Relaxed structures from a DFT study of these cases:
- N on O's site with added F near the interface of amorphous HfO2 on amorphous In2O3
- N on O's site near the interface of amorphous HfO2 on amorphous In2O3

They can include metastable forms and reference structures, such as a clean host or a free molecule. Learned potentials proposed many of the starting structures, and made any amorphous part.

A periodic cell (FHf40In52NO157, charge +4), relaxed in r2SCAN:
251
Lattice="11 0 0 0 11 0 0 0 26.2338" pbc="T T T"
O 10.893 9.482 0.041
O 9.561 7.106 0.238
Hf 7.757 8.105 0.232
Hf 5.751 5.348 0.312
O 5.841 9.392 0.335
O 0.017 4.56 0.524
In 1.886 5.629 0.495
O 4.019 6.289 0.456
In 9.839 0.224 0.613
O 1.092 0.829 0.591
O 7.754 0.867 0.754
O 2.775 3.638 1.019
O 2.737 9.669 1.108
In 4.167 8.199 1.187
In 5.767 0.267 1.441
In 0.831 2.871 1.447
O 3.84 1.239 1.634
O 6.732 7 1.631
O 8.699 9.3 1.721
O 9.969 1.941 1.91
In 10.828 8.305 1.884
In 7.975 2.761 2.049
O 1.611 7.186 2.018
O 5.659 4.477 2.101
In 2.172 0.141 2.456
O 6.167 1.92 2.705
In 4.256 3.017 2.758
O 1.16 4.717 3
O 8.378 4.562 3.107
O 4.314 7.42 3.196
O 0.305 10.151 3.179
O 1.464 1.93 3.359
In 6.66 5.818 3.353
In 7.532 9.083 3.385
O 5.707 10.131 3.373
In 10.261 5.252 3.575
In 2.454 6.366 3.74
O 10.083 7.358 3.652
In 10.383 1.341 3.907
O 8.35 1.865 4.132
O 3.592 4.469 4.316
O 2.875 10.538 4.483
In 6.465 0.921 4.63
O 7.237 7.425 4.572
In 4.289 8.933 4.626
O 4.468 1.994 4.707
O 10.521 3.356 4.793
In 1.648 3.566 4.775
In 1.007 9.628 5.143
O 7.896 10.271 5.073
O 2.378 7.959 5.243
O 6.526 4.883 5.266
In 8.439 3.542 5.463
In 9.179 7.529 5.56
O 10.72 0.47 5.748
O 1.392 5.536 5.7
O 9.332 5.498 5.725
In 4.926 3.695 5.907
In 3.363 0.86 6.095
O 6.815 2.429 6.26
O 4.846 7.933 6.42
O 10.536 8.848 6.463
O 5.293 10.906 6.452
O 1.888 2.407 6.577
In 6.377 6.469 6.609
In 9.085 10.445 6.713
In 2.81 6.661 6.99
In 10.824 5.055 7.145
O 7.788 8.07 7.133
F 1.942 10.531 7.095
O 4.607 5.308 7.419
In 0.173 1.662 7.499
O 4.298 2.301 7.523
O 9.657 3.199 7.482
In 5.979 9.316 7.629
In 6.183 1.437 7.942
O 1.742 4.921 8.209
O 7.553 10.843 8.265
O 7.434 5.413 8.372
O 10.273 6.713 8.373
O 10.356 10.974 8.39
In 2.806 3.241 8.588
O 1.893 7.612 8.584
In 0.319 8.936 8.594
O 3.933 9.821 8.846
In 8.296 7.273 9.09
O 6.083 7.947 9.152
O 1.319 1.993 9.449
O 6.55 2.849 9.434
In 8.58 3.703 9.367
In 5.675 4.909 9.378
N 3.92 10.77 9.603
O 5.007 0.44 9.708
In 0.916 6.025 9.778
O 9.504 8.917 9.752
O 10.427 4.483 9.905
In 8.905 10.963 9.973
O 4.046 3.842 10.182
O 1.125 9.745 10.529
O 9.288 1.933 10.55
In 1.948 0.531 10.866
In 0.194 2.99 11.101
In 5.455 7.889 11.09
In 5.221 2.309 11.223
O 3.384 7.293 11.209
O 7.779 7.393 11.184
O 7.787 4.274 11.318
O 5.614 5.807 11.3
O 0.307 7.077 11.446
O 1.629 4.712 11.54
O 3.415 1.492 11.846
In 9.565 8.271 11.848
In 3.639 5.309 11.924
In 1.846 8.424 11.986
O 8.757 10.289 12.003
O 6.698 1.162 12.082
In 8.231 2.602 12.416
O 0.688 1.353 12.504
In 7.56 5.86 12.604
O 10.172 3.659 12.891
In 0.088 5.52 12.949
O 5.687 8.832 12.918
O 4.642 3.644 12.98
In 6.996 10.398 13.248
O 0.099 8.992 13.28
O 9.382 6.775 13.408
O 3.064 9.099 13.509
In 10.219 10.862 13.464
In 2.968 2.523 13.603
O 9.138 1.562 14.018
O 3.895 6.054 14.027
O 7.163 3.414 14.19
O 1.477 3.866 14.186
O 6.574 6.037 14.414
Hf 10.955 2.599 14.62
Hf 4.468 8.092 14.639
O 8.792 9.419 14.618
O 3.606 0.966 14.725
O 0.738 6.386 14.736
Hf 5.442 4.325 14.8
In 2.181 10.429 14.823
O 6.823 0.377 15.11
O 0.437 0.552 15.092
Hf 10.391 7.995 15.159
Hf 2.41 5.512 15.497
O 6.206 8.467 15.539
Hf 7.877 2.191 15.688
O 9.609 3.612 15.678
O 3.55 3.781 15.696
O 1.165 8.82 15.69
O 3.837 9.712 16.074
O 9.128 6.496 16.193
O 3.355 7.177 16.229
Hf 4.9 0.599 16.278
O 5.863 2.597 16.296
Hf 7.1 6.865 16.369
Hf 8.066 10.032 16.482
O 9.129 0.797 16.585
O 0.868 2.446 16.564
O 5.688 5.356 16.633
O 9.943 9.159 16.901
Hf 9.322 4.758 17.318
O 1.827 5.033 17.345
Hf 2.302 8.545 17.346
Hf 0.065 0.81 17.445
O 8.005 3.221 17.529
O 6.292 10.76 17.489
O 7.572 8.372 17.638
O 3.628 1.162 17.673
Hf 2.525 3.085 17.679
O 1.431 10.384 17.879
Hf 6.212 4.013 18.012
O 0.729 7.442 18.062
O 7.598 5.647 18.211
O 4.349 3.509 18.498
O 10.618 4.48 18.739
O 8.546 10.275 18.82
O 1.461 1.679 18.936
Hf 10.088 8.616 18.914
O 10.039 1.59 19.039
Hf 6.59 9.658 19.131
O 3.15 9.044 19.168
Hf 1.228 5.828 19.347
Hf 2.907 0.136 19.416
O 5.808 7.855 19.389
O 2.106 3.88 19.625
O 3.158 6.259 19.571
O 9.004 7.272 19.852
O 4.957 10.691 19.912
O 6.114 4.465 20.062
Hf 0.203 2.954 20.151
Hf 7.125 6.413 20.215
O 10.566 9.972 20.294
Hf 8.936 0.578 20.442
Hf 4.085 3.677 20.508
O 0.445 7.482 20.546
Hf 4.022 7.68 20.504
O 7.207 1.79 20.592
O 3.676 1.702 20.747
O 7.206 10.238 21.056
O 0.277 4.93 21.156
O 8.438 5.134 21.235
O 1.951 10.756 21.236
O 9.572 2.491 21.355
Hf 5.625 0.775 21.524
O 5.467 6.646 21.484
Hf 7.457 3.49 21.829
Hf 9.887 6.538 21.832
Hf 0.87 9.101 21.757
O 1.082 2.474 21.993
O 3.186 4.697 21.966
O 7.806 7.569 22.003
O 2.774 8.086 22.026
O 5.37 2.856 22.127
O 9.324 0.131 22.391
O 10.021 8.524 22.629
O 4.268 10.935 22.744
Hf 2.477 1.079 22.845
Hf 8.06 9.557 22.904
Hf 1.317 4.451 23.008
O 0.708 6.494 23.126
O 6.466 4.794 23.171
Hf 10.23 1.803 23.302
Hf 6.446 6.816 23.365
O 6.793 0.329 23.535
O 8.205 2.78 23.52
Hf 4.448 4.383 23.596
O 6.169 8.847 23.635
O 3.013 2.814 23.823
O 1.172 9.05 23.834
O 0.822 0.611 23.854
O 9.3 6.252 23.886
O 4.528 6.435 23.894
O 10.773 3.67 24.036
Hf 2.625 7.306 23.988
O 2.495 5.212 24.505
Hf 5.045 10.308 24.535
Hf 10.49 7.858 24.676
O 8.616 9.008 24.809
O 3.166 0.428 24.874
O 9.36 1.149 25.038
O 3.542 8.883 24.975
Hf 7.429 1.781 25.104
In 9.455 4.778 25.4
O 6.904 6.57 25.373
O 5.057 3.808 25.455
Hf 1.776 10.125 25.547
O 5.518 1.067 25.636
O 1.286 7.323 25.589
In 3.606 2.22 25.896
O 7.818 3.658 26.228

A periodic cell (FHf40In52NO157, charge +4), relaxed in r2SCAN:
251
Lattice="11 0 0 0 11 0 0 0 26.2338" pbc="T T T"
O 7.815 3.785 0.026
O 10.923 9.52 0.029
O 9.561 7.147 0.244
Hf 7.739 8.179 0.194
Hf 5.795 5.423 0.342
O 5.9 9.484 0.294
O 0.082 4.594 0.437
In 1.944 5.679 0.441
O 4.056 6.388 0.469
In 9.853 0.272 0.614
O 1.116 0.83 0.616
O 7.765 0.954 0.74
O 2.775 3.697 1.012
O 2.816 9.616 1.19
In 4.388 8.248 1.324
In 5.789 0.364 1.424
In 0.819 2.914 1.437
O 3.831 1.28 1.614
O 6.646 7.12 1.612
O 8.722 9.379 1.634
O 9.967 2 1.91
In 10.752 8.318 1.866
O 1.516 7.131 2.037
In 7.998 2.891 2.074
O 5.633 4.599 2.142
In 2.187 0.16 2.481
O 6.175 2.032 2.663
In 4.238 3.087 2.698
O 1.032 4.775 2.952
O 0.252 10.174 3.054
O 8.268 4.706 3.182
O 1.448 1.977 3.328
O 4.361 7.461 3.325
In 7.59 9.204 3.318
O 5.715 10.181 3.255
In 6.47 5.987 3.469
In 10.18 5.386 3.671
In 2.467 6.406 3.747
O 10.053 7.503 3.736
In 10.363 1.384 3.929
O 8.332 1.958 4.091
O 3.509 4.518 4.2
O 7.143 7.635 4.5
O 2.751 10.495 4.477
In 6.444 0.938 4.566
O 4.439 2.052 4.595
O 10.45 3.413 4.738
In 1.579 3.632 4.719
In 4.339 9.025 4.788
O 8.028 10.411 4.94
In 0.812 9.463 4.966
O 2.305 7.968 5.196
In 8.314 3.626 5.431
O 6.433 5.07 5.424
O 1.246 5.591 5.592
In 8.909 7.537 5.64
O 10.833 0.411 5.709
O 9.259 5.519 5.732
In 4.864 3.745 5.816
In 3.326 0.939 5.949
O 5.235 10.737 6.139
O 6.746 2.426 6.183
O 1.839 2.54 6.462
O 10.389 8.807 6.456
O 4.639 7.947 6.606
In 9.078 10.527 6.679
In 2.651 6.676 6.958
In 10.744 4.988 7.096
In 6.007 6.352 7.145
O 7.584 7.877 7.222
F 1.908 9.731 7.23
O 4.193 5.196 7.252
O 4.273 2.356 7.397
O 9.66 3.092 7.417
N 2.216 0.095 7.588
In 0.29 1.607 7.55
In 6.027 1.318 7.78
In 5.771 9.312 7.865
O 1.571 4.915 8.131
O 7.46 10.761 8.092
O 10.164 6.584 8.415
O 10.249 10.969 8.4
In 2.965 3.499 8.513
O 7.293 5.122 8.583
O 1.759 7.532 8.621
In 0.14 8.825 8.612
O 4.666 10.908 8.984
In 8.204 7.093 9.123
O 5.896 7.604 9.102
In 8.663 3.441 9.308
O 1.486 2.079 9.386
O 6.612 2.347 9.526
O 9.389 8.832 9.737
In 2.567 0.234 9.756
In 0.818 5.895 9.795
O 10.43 4.289 9.952
In 8.64 10.806 9.983
In 5.985 4.429 10.107
O 4.011 4.028 10.199
O 1.261 9.772 10.34
O 9.294 1.763 10.6
In 5.548 0.846 10.764
O 6.554 9.975 10.822
In 0.3 2.782 11.087
O 7.825 7.271 11.21
In 5.578 7.937 11.15
O 7.779 4.194 11.26
O 3.483 7.34 11.265
O 3.591 0.962 11.393
O 0.355 7.074 11.428
O 1.643 4.673 11.513
O 5.673 5.824 11.678
In 9.6 8.233 11.814
In 1.891 8.5 11.867
In 3.627 5.329 11.954
O 8.901 10.253 12.078
In 8.244 2.535 12.406
O 6.624 1.224 12.452
In 7.609 5.771 12.681
O 0.988 1.599 12.76
O 10.167 3.621 12.857
In 0.185 5.435 12.918
In 3.021 2.162 13.001
O 4.395 3.642 13.117
In 6.99 10.259 13.084
O 5.729 8.622 13.193
O 0.129 8.971 13.257
O 9.435 6.714 13.381
O 3.004 8.978 13.567
In 10.151 10.753 13.669
O 9.189 1.543 14.023
O 7.173 3.45 14.182
O 1.507 3.992 14.231
O 3.954 6.042 14.192
O 6.633 5.962 14.498
O 3.582 0.962 14.602
Hf 0.116 2.61 14.552
O 0.797 6.455 14.668
Hf 4.437 8.053 14.727
O 8.762 9.313 14.668
In 2.11 10.404 14.716
Hf 5.333 4.242 14.801
O 6.794 0.292 15.09
Hf 10.343 7.801 15.056
O 0.434 0.552 15.166
Hf 2.392 5.472 15.509
Hf 7.898 2.203 15.607
O 9.66 3.488 15.702
O 0.874 8.937 15.787
O 3.556 3.813 15.919
O 6.115 8.352 15.892
O 9.166 6.291 16.076
O 3.705 9.748 16.068
Hf 4.826 0.621 16.182
O 5.847 2.541 16.242
Hf 7.107 6.698 16.294
O 3.179 7.225 16.293
Hf 7.915 10.097 16.39
O 9.107 0.697 16.577
O 0.953 2.473 16.573
O 5.661 5.296 16.681
O 9.544 8.682 17.048
Hf 9.374 4.674 17.299
Hf 2.193 8.637 17.304
O 1.772 5.062 17.386
O 8.16 8.279 17.384
Hf 0.021 0.917 17.462
O 7.989 3.184 17.488
O 6.209 10.707 17.486
O 3.55 1.079 17.639
Hf 2.571 3.142 17.659
Hf 6.235 3.989 18.037
O 0.734 7.458 18.113
O 0.855 10.222 18.097
O 7.656 5.639 18.197
O 4.426 3.358 18.565
O 10.637 4.502 18.782
O 8.554 10.28 18.865
O 1.477 1.694 18.982
O 10.014 1.69 19.044
Hf 10.301 8.759 19.092
O 3.131 9.208 19.075
O 5.998 7.966 19.187
Hf 6.581 9.83 19.228
Hf 1.277 5.873 19.338
Hf 2.946 0.258 19.5
O 2.17 3.938 19.639
O 3.193 6.392 19.577
O 9.082 7.38 19.868
O 6.125 4.56 20.072
O 4.96 10.702 20.066
Hf 0.241 3.019 20.16
Hf 7.209 6.501 20.17
Hf 4.063 7.857 20.422
Hf 8.961 0.658 20.492
Hf 4.129 3.72 20.532
O 10.516 10.121 20.534
O 7.209 1.879 20.599
O 0.497 7.652 20.581
O 3.712 1.753 20.812
O 7.239 10.357 21.127
O 0.326 5.04 21.157
O 8.485 5.231 21.227
O 1.984 10.839 21.278
O 9.601 2.575 21.368
O 5.543 6.888 21.386
Hf 5.683 0.864 21.659
Hf 7.493 3.588 21.82
Hf 9.924 6.649 21.844
Hf 0.924 9.217 21.858
O 1.125 2.583 22.009
O 3.232 4.772 21.975
O 7.878 7.669 22.013
O 2.856 8.188 21.989
O 5.405 2.929 22.177
O 9.271 0.28 22.477
O 10.066 8.626 22.706
O 4.27 0.016 22.798
Hf 2.483 1.157 22.892
Hf 8.116 9.642 22.94
Hf 1.351 4.548 22.995
O 6.471 4.92 23.094
O 0.768 6.611 23.122
Hf 10.251 1.913 23.329
Hf 6.466 6.925 23.327
O 8.206 2.916 23.543
O 6.788 0.449 23.555
Hf 4.481 4.467 23.606
O 6.224 8.948 23.656
O 0.802 0.688 23.819
O 3.046 2.889 23.85
O 4.558 6.53 23.827
O 9.353 6.344 23.888
O 1.254 9.132 23.878
O 10.795 3.793 24.014
Hf 2.684 7.396 23.972
O 2.543 5.303 24.499
Hf 5.061 10.378 24.571
Hf 10.534 7.941 24.703
O 8.657 9.108 24.842
O 3.146 0.473 24.923
O 3.605 8.944 24.974
O 9.389 1.306 25.082
Hf 7.441 1.897 25.13
O 6.928 6.629 25.339
In 9.465 4.869 25.395
O 5.089 3.898 25.463
O 5.518 1.167 25.636
O 1.348 7.414 25.604
Hf 1.855 10.104 25.657
In 3.619 2.286 25.894

A periodic cell (FHf40In52NO157, charge +4), relaxed in r2SCAN:
251
Lattice="11 0 0 0 11 0 0 0 26.2338" pbc="T T T"
O 10.881 9.485 0.019
Hf 7.715 8.124 0.21
Hf 5.644 5.439 0.329
O 9.517 7.148 0.271
O 5.833 9.462 0.277
O 10.963 4.554 0.481
In 1.844 5.609 0.486
O 3.921 6.384 0.506
In 9.786 0.214 0.617
O 1.069 0.812 0.573
O 7.716 0.901 0.739
O 2.708 3.645 1.001
O 2.702 9.609 1.159
In 4.296 8.267 1.287
In 5.747 0.337 1.406
In 0.755 2.843 1.356
O 3.798 1.256 1.601
O 6.55 7.128 1.613
O 8.679 9.384 1.639
O 9.905 1.952 1.89
In 10.728 8.364 1.889
In 7.939 2.865 2.039
O 1.475 7.153 2.029
O 5.593 4.581 2.119
In 2.14 0.156 2.463
O 6.131 2.002 2.666
In 4.209 3.057 2.705
O 1.042 4.873 2.939
O 8.227 4.686 3.128
O 0.236 10.2 3.13
O 1.394 2.001 3.271
O 4.29 7.494 3.292
In 7.541 9.217 3.322
O 5.679 10.194 3.27
In 6.454 5.975 3.441
In 10.129 5.382 3.562
O 9.985 7.484 3.671
In 2.44 6.454 3.768
In 10.324 1.407 3.907
O 8.298 1.994 4.104
O 3.515 4.518 4.181
O 7.132 7.619 4.48
O 2.774 10.573 4.472
In 6.408 0.96 4.595
O 4.399 2.033 4.649
O 10.46 3.454 4.727
In 1.593 3.638 4.669
In 4.32 9.048 4.751
O 7.986 10.414 4.968
In 0.893 9.645 5.107
O 2.298 8.048 5.22
In 8.293 3.667 5.427
O 6.435 5.042 5.407
O 1.341 5.612 5.597
In 8.943 7.608 5.578
O 10.77 0.53 5.732
O 9.261 5.578 5.652
In 4.839 3.735 5.827
In 3.291 0.905 6.083
O 6.744 2.43 6.226
O 5.225 10.749 6.155
O 1.869 2.513 6.412
O 4.729 7.875 6.485
O 10.413 8.885 6.474
In 9.063 10.562 6.695
In 2.712 6.747 6.943
In 10.774 5.093 6.992
In 6.074 6.363 7.106
O 7.633 7.971 7.176
O 4.207 5.208 7.263
O 9.611 3.26 7.418
In 0.218 1.845 7.476
O 4.261 2.345 7.464
F 3.151 9.486 7.542
N 2.123 10.568 7.532
In 5.764 9.39 7.745
In 6.091 1.429 7.915
O 1.525 4.926 8.147
O 7.533 10.827 8.213
O 10.321 0.174 8.348
In 3.002 3.6 8.523
O 10.086 6.445 8.453
O 1.654 7.564 8.536
In 0.414 9.217 8.549
O 7.269 5.266 8.629
O 5.906 7.753 9.019
O 4.831 0.017 9.063
In 8.239 7.271 9.093
O 1.475 2.147 9.287
In 8.659 3.623 9.336
In 2.679 0.373 9.602
O 6.694 2.503 9.595
O 9.586 8.939 9.654
In 0.814 5.999 9.779
In 8.925 10.989 9.938
O 10.416 4.415 10.054
O 4.01 4.212 10.194
In 5.998 4.513 10.177
O 1.38 9.955 10.378
O 9.393 1.933 10.609
In 5.503 0.814 10.921
In 5.412 7.953 11.004
In 0.366 2.854 11.091
O 3.375 7.346 11.17
O 7.809 7.455 11.162
O 3.531 1.251 11.305
O 7.786 4.384 11.34
O 0.379 7.138 11.446
O 1.609 4.711 11.536
O 5.907 9.838 11.575
O 5.629 5.983 11.711
In 9.639 8.308 11.78
In 1.897 8.605 11.856
In 3.584 5.366 11.994
O 8.939 10.325 11.964
O 6.839 1.256 12.346
In 8.299 2.704 12.445
In 7.554 6.011 12.715
O 0.924 1.574 12.762
O 10.216 3.685 12.883
In 0.129 5.533 12.933
In 2.981 2.251 13.072
O 4.437 3.698 13.133
O 0.213 9.059 13.244
In 7.149 10.359 13.215
O 9.412 6.855 13.397
O 3.141 9.062 13.492
In 10.304 10.896 13.494
O 6.101 8.536 13.872
O 9.238 1.584 14.023
O 3.745 6.137 14.095
O 7.181 3.403 14.226
O 1.596 3.905 14.203
O 6.567 5.944 14.542
O 3.662 0.96 14.567
Hf 0.114 2.628 14.598
O 8.866 9.459 14.604
Hf 5.393 4.203 14.843
O 0.693 6.383 14.772
Hf 4.248 8.025 14.771
In 2.208 10.444 14.774
O 6.895 0.332 15.119
Hf 10.404 7.984 15.143
O 0.487 0.545 15.174
O 6.309 8.464 15.356
Hf 2.353 5.427 15.526
Hf 7.942 2.16 15.652
O 9.669 3.574 15.682
O 1.168 8.856 15.707
O 3.566 3.817 15.933
O 3.815 9.688 16.098
Hf 4.901 0.634 16.215
O 9.12 6.412 16.189
O 5.871 2.552 16.276
Hf 7.134 6.715 16.4
O 3.307 7.124 16.378
Hf 8.083 10.036 16.482
O 9.177 0.753 16.617
O 0.917 2.483 16.593
O 5.676 5.285 16.718
O 9.834 8.954 16.924
Hf 9.373 4.688 17.313
Hf 0.104 0.852 17.443
O 1.735 5.027 17.398
Hf 2.269 8.556 17.396
O 8.024 3.18 17.51
O 7.232 8.39 17.474
O 6.279 10.829 17.47
O 3.558 1.093 17.597
Hf 2.572 3.11 17.684
O 1.278 10.314 18.024
Hf 6.239 3.946 18.052
O 0.745 7.427 18.105
O 7.634 5.604 18.227
O 4.41 3.348 18.578
O 10.604 4.453 18.806
O 8.523 10.185 18.795
O 10.04 1.574 19.044
O 1.476 1.677 18.966
Hf 10.165 8.63 18.96
Hf 6.534 9.686 19.096
O 3.182 9.056 19.187
Hf 2.901 0.151 19.43
Hf 1.237 5.805 19.365
O 5.817 7.882 19.481
O 3.166 6.252 19.6
O 2.132 3.882 19.657
O 8.995 7.306 19.809
O 4.952 10.759 19.893
O 6.123 4.476 20.085
Hf 0.211 2.937 20.158
Hf 7.129 6.421 20.217
Hf 8.93 0.555 20.431
O 10.516 9.996 20.381
Hf 4.09 3.67 20.544
Hf 4.019 7.669 20.542
O 7.203 1.803 20.586
O 0.438 7.51 20.576
O 3.64 1.701 20.813
O 7.189 10.245 21.035
O 0.287 4.942 21.186
O 8.447 5.149 21.248
O 1.948 10.741 21.244
O 9.571 2.478 21.351
Hf 5.627 0.783 21.534
O 5.46 6.614 21.52
Hf 7.467 3.494 21.823
Hf 9.885 6.552 21.842
Hf 0.86 9.119 21.804
O 1.08 2.478 22.008
O 3.19 4.716 22
O 7.808 7.571 21.993
O 5.376 2.856 22.145
O 2.768 8.075 22.065
O 9.275 0.148 22.401
O 10.006 8.532 22.661
O 4.259 10.923 22.734
Hf 2.482 1.077 22.834
Hf 8.034 9.562 22.887
Hf 1.32 4.445 23.016
O 6.475 4.783 23.196
O 0.69 6.495 23.159
Hf 10.229 1.789 23.294
Hf 6.463 6.805 23.369
O 6.777 0.325 23.522
O 8.217 2.796 23.522
Hf 4.457 4.39 23.615
O 6.151 8.837 23.625
O 0.813 0.58 23.819
O 3.008 2.82 23.827
O 9.269 6.265 23.892
O 1.161 9.031 23.869
O 10.772 3.657 24.035
O 4.546 6.43 23.959
Hf 2.632 7.307 24.021
O 2.483 5.216 24.527
Hf 5.035 10.312 24.53
Hf 10.457 7.876 24.697
O 8.58 9.017 24.802
O 3.148 0.426 24.876
O 9.356 1.143 25.035
O 3.526 8.896 24.979
Hf 7.424 1.787 25.095
In 9.407 4.741 25.341
O 6.903 6.557 25.388
O 5.003 3.859 25.503
O 5.491 1.115 25.592
O 1.25 7.3 25.609
Hf 1.779 10.114 25.564
In 3.579 2.236 25.877
O 7.81 3.641 26.209

A periodic cell (FHf40In52NO157, charge +3, net moment 1 μB), relaxed in r2SCAN:
251
Lattice="11 0 0 0 11 0 0 0 26.2338" pbc="T T T"
O 10.933 9.489 0.036
Hf 5.413 5.462 0.149
O 9.545 7.16 0.271
Hf 7.779 8.192 0.264
O 5.856 9.49 0.276
O 1.143 0.846 0.548
O 10.974 4.571 0.532
O 3.813 6.514 0.547
In 9.837 0.21 0.601
O 7.762 0.867 0.735
In 1.755 5.738 0.765
O 2.766 3.712 0.985
O 2.825 9.714 1.116
In 5.774 0.364 1.405
In 0.839 2.862 1.371
In 4.345 8.332 1.414
O 3.845 1.316 1.612
O 8.732 9.4 1.734
O 9.985 1.939 1.858
O 6.646 7.487 1.892
In 8.025 2.829 1.975
O 5.575 4.699 1.973
In 10.743 8.428 1.965
O 1.501 7.359 2.167
In 2.196 0.182 2.454
O 6.178 2.077 2.616
In 4.273 3.116 2.71
O 8.401 4.729 2.816
O 1.185 4.864 2.962
O 0.28 10.26 3.178
O 1.462 2.001 3.296
In 6.695 5.858 3.294
O 5.668 10.214 3.308
O 4.239 7.555 3.379
In 7.43 9.027 3.357
In 10.234 5.301 3.539
O 9.959 7.409 3.667
In 10.375 1.375 3.871
In 2.4 6.521 3.858
O 8.348 1.99 4.068
O 3.614 4.475 4.289
In 6.494 0.968 4.539
O 2.798 10.62 4.486
O 4.524 1.975 4.661
O 10.524 3.414 4.689
In 1.656 3.624 4.717
O 7.184 7.396 4.662
In 4.274 9.085 4.821
O 7.887 10.323 4.976
O 6.607 4.81 5.208
In 0.944 9.716 5.168
O 2.316 8.091 5.37
In 8.477 3.513 5.565
In 9.146 7.531 5.602
O 10.644 0.506 5.731
O 9.373 5.497 5.709
O 1.441 5.58 5.692
In 4.963 3.679 5.86
In 3.357 0.905 6.086
O 6.861 2.293 6.28
O 5.111 10.658 6.402
O 1.876 2.459 6.524
O 4.775 7.834 6.483
O 10.478 8.892 6.469
In 6.379 6.435 6.584
In 8.973 10.447 6.706
In 2.858 6.697 7.036
In 10.866 5.06 7.15
O 7.759 8.122 7.17
F 1.881 10.642 7.159
O 4.309 2.305 7.449
O 9.707 3.191 7.439
O 4.638 5.235 7.364
In 0.216 1.624 7.491
In 5.85 9.195 7.785
In 6.145 1.427 8.006
O 1.796 4.958 8.196
O 7.543 5.333 8.285
O 7.444 10.769 8.297
O 10.302 6.718 8.359
O 10.271 10.995 8.361
In 2.863 3.266 8.567
O 1.894 7.655 8.606
In 0.284 8.94 8.581
O 5.983 7.428 9.021
In 8.315 7.217 9.061
O 1.374 1.981 9.406
O 6.569 2.919 9.421
In 8.601 3.699 9.358
In 5.723 5.074 9.358
O 4.549 9.561 9.549
O 4.951 0.71 9.696
O 9.48 8.917 9.728
O 10.493 4.432 9.834
In 0.961 6.024 9.789
N 4.037 10.75 9.826
In 8.868 10.963 9.964
O 4.09 3.947 10.137
O 1.07 9.765 10.532
O 9.281 1.932 10.55
In 2.057 0.49 10.787
In 5.315 7.936 10.97
In 0.233 2.946 11.079
O 7.734 7.466 11.12
In 5.228 2.367 11.174
O 3.283 7.224 11.182
O 7.854 4.347 11.32
O 5.599 5.858 11.368
O 0.257 7.063 11.427
O 1.61 4.696 11.544
O 3.366 1.637 11.794
In 9.534 8.277 11.825
In 3.629 5.281 11.92
In 1.804 8.419 11.962
O 8.728 10.291 11.995
O 6.686 1.221 12.108
In 8.235 2.648 12.414
O 0.696 1.313 12.491
In 7.473 5.949 12.562
O 10.195 3.626 12.875
In 0.04 5.511 12.924
O 5.668 8.809 12.862
O 4.662 3.646 12.99
In 6.944 10.414 13.198
O 0.089 8.981 13.272
O 9.338 6.782 13.384
In 10.225 10.865 13.418
O 3.053 9.052 13.493
In 2.982 2.515 13.611
O 9.137 1.554 14.009
O 3.866 6.034 14.019
O 7.185 3.423 14.215
O 1.483 3.847 14.191
O 6.523 6.047 14.412
Hf 10.966 2.572 14.599
Hf 4.486 8.049 14.592
O 8.811 9.399 14.618
O 3.619 0.923 14.692
O 0.713 6.359 14.719
Hf 5.449 4.303 14.801
In 2.178 10.39 14.8
O 6.826 0.35 15.092
O 0.438 0.519 15.087
Hf 10.378 7.982 15.144
Hf 2.396 5.494 15.479
O 6.215 8.457 15.504
Hf 7.887 2.16 15.68
O 9.632 3.58 15.684
O 3.55 3.758 15.698
O 1.158 8.793 15.702
O 3.834 9.687 16.068
O 9.108 6.465 16.177
O 3.362 7.152 16.216
Hf 4.905 0.566 16.261
O 5.871 2.568 16.292
Hf 7.089 6.842 16.358
Hf 8.062 9.993 16.463
O 9.134 0.754 16.581
O 0.89 2.416 16.552
O 5.694 5.328 16.642
O 9.916 9.079 16.916
Hf 9.328 4.739 17.313
O 1.844 5.015 17.344
Hf 2.331 8.52 17.341
Hf 0.082 0.782 17.423
O 8.018 3.196 17.525
O 6.3 10.744 17.479
O 7.497 8.347 17.633
O 3.625 1.123 17.655
Hf 2.541 3.059 17.656
O 1.422 10.338 17.901
Hf 6.231 3.99 18.015
O 0.764 7.418 18.091
O 7.607 5.623 18.224
O 4.37 3.463 18.486
O 10.63 4.46 18.732
O 8.555 10.223 18.818
O 1.473 1.645 18.926
Hf 10.13 8.589 18.936
O 10.053 1.554 19.017
Hf 6.59 9.626 19.118
O 3.168 8.988 19.194
Hf 2.915 0.093 19.41
Hf 1.255 5.8 19.352
O 5.814 7.826 19.476
O 2.12 3.846 19.606
O 3.191 6.212 19.612
O 9.023 7.245 19.847
O 4.966 10.681 19.887
Hf 0.218 2.924 20.129
O 6.112 4.459 20.067
Hf 7.127 6.394 20.249
O 10.576 9.945 20.323
Hf 8.948 0.542 20.418
Hf 4.089 3.637 20.485
O 7.217 1.758 20.56
O 0.467 7.461 20.586
Hf 4.037 7.624 20.58
O 3.666 1.666 20.752
O 7.208 10.204 21.042
O 0.305 4.915 21.145
O 8.453 5.11 21.25
O 1.978 10.692 21.232
O 9.585 2.465 21.321
Hf 5.638 0.737 21.512
O 5.486 6.613 21.613
Hf 7.481 3.446 21.804
Hf 9.887 6.526 21.844
Hf 0.886 9.069 21.804
O 3.204 4.676 21.932
O 1.087 2.445 21.975
O 7.829 7.552 21.992
O 5.387 2.828 22.102
O 2.772 7.976 22.109
O 9.319 0.11 22.369
O 10.026 8.51 22.658
O 4.281 10.886 22.716
Hf 2.503 1.048 22.819
Hf 8.055 9.541 22.896
Hf 1.319 4.431 23.004
O 6.522 4.73 23.203
O 0.571 6.418 23.218
Hf 10.249 1.759 23.272
O 6.794 0.271 23.49
O 8.229 2.7 23.463
Hf 4.465 4.357 23.538
Hf 6.623 6.731 23.469
O 6.208 8.766 23.676
O 0.84 0.545 23.795
O 3.014 2.795 23.792
O 9.099 6.274 23.907
O 1.186 8.976 23.881
O 10.771 3.637 24.024
Hf 2.671 7.266 24.103
O 4.691 6.334 24.166
O 2.55 5.202 24.414
Hf 5.074 10.278 24.531
Hf 10.486 7.849 24.714
O 3.183 0.417 24.844
O 8.624 9.04 24.827
O 9.389 1.085 25
O 3.564 8.888 24.952
Hf 7.46 1.75 25.082
O 4.999 3.79 25.429
In 9.446 4.751 25.363
O 5.525 1.093 25.575
O 6.896 6.571 25.584
O 1.269 7.257 25.624
Hf 1.825 10.107 25.564
In 3.57 2.218 25.872
O 7.908 3.537 26.127
